With r²SCAN+U, we obtain for CaCuGeO4·H2O (#14) a 2p orbital population per O atom (occupied states) of 5.1, an occupied O 2p band centre relative to the VBM of -2.76 eV, a 1s orbital population per H atom (occupied states) of 0.4 and an occupied H 1s band centre relative to the VBM of -7.24 eV.

With r²SCAN, we obtain for TiFe6Sn6 (#191) a real part of the dielectric function at 633 nm of 1.9 and an imaginary dielectric function ε2(633 nm) of 31.